Compound & System & Method & Formation energy [eV per atom] \\
\hline
Bi3SbTe6 & isolated sheet & PBE & -0.2 \\